compound & space group & case & theory & result \\
\hline
Ti2Si2O7 & C2/m & - & PBE0 & calculated least direct gap 3.99 eV; density 3.62 g/cm³; energy above competing phases 3 meV/atom \\
GdAgSe2 & R-3m, #166 & - & r2SCAN & net moment 0.0 μB/atom \\
NbGaGe & Fdd2, #43 & (110) facet & the study of adsorption in HSE06 (starting from r²SCAN's structures) & adsorption energy of H by HSE06 -0.48 eV; adsorption energy of N by HSE06 -1.08 eV; adsorption energy of H less that of N by HSE06 0.61 eV \\
Li5GaGe2O8 & Pc, #7 & - & r2SCAN & net moment 0.0 μB/atom \\